We ran DFT (PBEsol) on Zn7S4Se3 [R3m, #160] (R3m ordering, 43% unlike pairs) and found that its energy relative to the R3m order with 29% unlike pairs is 0.082 meV/atom.